Computed values

1. HfTe3 (P2_1/m, no. 11), sheet, 2 layers: PBE+D3(BJ) average nearest-neighbour interatomic distance 2.888 Å, geometric thickness (center to center of the outermost atoms) 16.53 Å, average interlayer spacing 9.832 Å
2. LaY2LuO6 (P3m1), (11-20) surface, 7.4 Å film: GGA-PBEsol average nearest-neighbour interatomic distance 2.179 Å, separation of the film's two opposite outermost atomic planes 6.002 Å, shortest nearest-neighbor distance 2.042 Å
3. PdZnAl (F-43m), (110) surface, 10.4 Å film: GGA-PBEsol average nearest-neighbour interatomic distance 2.496 Å, separation of the film's two opposite outermost atomic planes 8.474 Å, shortest nearest-neighbor distance 2.475 Å
4. HfTaN2(11-20) surface (P-6m2, no. 187), 7.6 Å film: GGA-PBE average nearest-neighbour interatomic distance 2.121 Å, separation of the film's two opposite outermost atomic planes 6.082 Å, shortest nearest-neighbor distance 2.016 Å
5. orthorhombic perovskite SrZrO3(0 0 1) surface (Pnma, no. 62), 8.6 Å film: r²SCAN average nearest-neighbour interatomic distance 2.123 Å, separation of the film's two opposite outermost atomic planes 7.642 Å, shortest nearest-neighbor distance 1.925 Å
6. Ta2VC3(1 1 0) surface (I4/mmm, no. 139), 8.7 Å film: GGA-PBEsol average nearest-neighbour interatomic distance 2.065 Å, separation of the film's two opposite outermost atomic planes 6.649 Å, shortest nearest-neighbor distance 1.940 Å
7. h-TiAl2(1 0 0) surface, 7.8 Å film: GGA-PBEsol average nearest-neighbour interatomic distance 2.731 Å, separation of the film's two opposite outermost atomic planes 6.043 Å, shortest nearest-neighbor distance 2.708 Å
8. MnFeGe2(1 0 0) surface (P2_1, no. 4), 13.9 Å film: GGA-PBEsol average nearest-neighbour interatomic distance 2.381 Å, separation of the film's two opposite outermost atomic planes 12.67 Å, shortest nearest-neighbor distance 2.342 Å
9. AgAlO2(11-20) surface (P6_3/mmc, no. 194), 4.3 Å film: GGA-PBEsol average nearest-neighbour interatomic distance 1.866 Å, separation of the film's two opposite outermost atomic planes 2.968 Å, shortest nearest-neighbor distance 1.759 Å
10. EuIn2Bi2(10-10) surface (P-3m1, no. 164), 9.2 Å film: GGA-PBEsol average nearest-neighbour interatomic distance 3.051 Å, separation of the film's two opposite outermost atomic planes 7.627 Å, shortest nearest-neighbor distance 2.952 Å
11. WSiC2(11-20) surface (P3m1, no. 156), 4.6 Å film: GGA-PBEsol average nearest-neighbour interatomic distance 1.875 Å, separation of the film's two opposite outermost atomic planes 3.308 Å, shortest nearest-neighbor distance 1.780 Å
12. Ba2TiMnSb4(1 0 0) surface (I-4m2, no. 119), 11.1 Å film: GGA-PBE (remark: doubtful) average nearest-neighbour interatomic distance 2.981 Å, separation of the film's two opposite outermost atomic planes 9.200 Å, shortest nearest-neighbor distance 2.621 Å
13. CoPd2Ni2(1 1 0) surface (I4mm, no. 107), 3.7 Å film: GGA-PBEsol average nearest-neighbour interatomic distance 2.386 Å, separation of the film's two opposite outermost atomic planes 2.009 Å, shortest nearest-neighbor distance 2.270 Å
14. Pt3Ni4(1 0 0) surface (C2/m, no. 12), 10.7 Å film: GGA-PBE average nearest-neighbour interatomic distance 2.523 Å, separation of the film's two opposite outermost atomic planes 9.933 Å, shortest nearest-neighbor distance 2.456 Å
15. Ru (Fm-3m), (111) surface, 8.7 Å film: GGA-PBEsol average nearest-neighbour interatomic distance 2.582 Å, separation of the film's two opposite outermost atomic planes 6.378 Å, shortest nearest-neighbor distance 2.582 Å
16. Si2GeC(0 1 0) surface (Cm, no. 8), 6.9 Å film: GGA-PBEsol average nearest-neighbour interatomic distance 2.004 Å, separation of the film's two opposite outermost atomic planes 6.927 Å, shortest nearest-neighbor distance 1.799 Å